{"compound": "Y-Sc-Pd compound YScPd", "space_group": "Pnma", "system": "(001) facet, 4.2 Å film", "method": "WC", "WF [eV]": 1.77}
{"compound": "thallium fluoride TlF3", "space_group": "Pnma", "system": "(010) facet, 3.5 Å film", "method": "DFT-HSE06", "IP [eV]": 10.97}
{"compound": "titanium niobium germanide TiNb2Ge2", "space_group": "P4/mbm", "system": "(100) facet, 13.5 Å film", "method": "DFT-r2SCAN", "electronic DOS in a window of about ±0.2 eV centered on the Fermi energy [states/eV per atom]": 0.605}
{"compound": "Ru-Ni compound Ru4Ni3", "system": "(100)-oriented slab, about 8 Å thick ({221} on the underlying cubic axes), with Rh for the outermost Ru", "method": "HISS", "computed energy band gap [eV]": 0.00}
{"compound": "manganese chromium oxide MnCr2O8", "space_group": "P-3", "system": "two-dimensional (2D) nanosheet, 2 layers", "method": "HISS", "me* [m_0]": 3.37}
{"compound": "BiSb5Se6Te3", "space_group": "Cm", "system": "two-dimensional (2D) nanosheet, 1 layer", "method": "r2SCAN+D3(BJ)-ATM+SOC", "remark": "doubtful: it includes the strain energy of another functional's geometry", "E_f [eV per atom]": -0.14}
{"compound": "Al4PAsSb2", "space_group": "I-4", "system": "neutral Sb vacancy (site 2 of 2), 40-atom cell", "method": "r2SCAN+D3(BJ)", "net spin magnetic moment per cell [μ_B]": 1, "highest spin magnetic moment among all atomic sites [μ_B]": 0.067}
{"compound": "CoRuPt2Ni6Al6", "space_group": "Imm2", "method": "DFT (LDA)", "remark": "doubtful: it includes the strain energy of another functional's geometry", "excess enthalpy over a mechanical mixture of Amm2 CoPtNi3Al3 and Amm2 RuPtNi3Al3 [meV/atom]": 1.259}
{"compound": "Ti-Co-Ni-Al compound TiCoNiAl", "space_group": "F-43m", "system": "Au_Co, 1 in 8", "method": "DFT-r2SCAN", "remark": "doubtful: a missing or small moment may come from starting with too little spin, or none", "electronic DOS in a window of about ±0.4 eV centered on the Fermi energy [states/eV per atom]": 0.816}
{"compound": "Na9Ag3Sb4O16", "space_group": "P2", "method": "DFT-PBEsol", "me* [m_0]": 0.43}
{"compound": "RbAgZnSe2", "space_group": "C2/m", "method": "DFT (LDA)", "computed largest gap near EF [eV]": 1.417, "computed HOMO-LUMO gap [eV]": 1.417}
{"compound": "barium palladium germanide BaPd4Ge4", "space_group": "I4/m", "system": "(100) facet, 8.6 Å film", "method": "DFT-PBEsol", "specific surface energy [J/m2]": 0.78}